Simulation summary

A random substitutional alloy of IrY0.267Al0.733 (space group No. 221) was studied in DFT-r2SCAN, where its mixing energy equals 134.9 meV/atom, its interaction parameter equals 1.379 eV per shared site, its net spin moment equals 0.00 μB/atom, its density equals 12.89 g/cm³ and its volume above Vegard's law equals 1.3 %.
Within PBE0, a defect pair of a Si-for-Zr substitution and a Sr-for-Zr substitution in monoclinic zirconium dioxide (remark: the host may rearrange around Si_Zr–Sr_Zr(0); the host may rearrange around Sr_Zr(0)) is found to have a binding energy (positive if they attract) (Si_Zr(0) + Sr_Zr(0) → Si_Zr–Sr_Zr(0)) of 1.51 eV.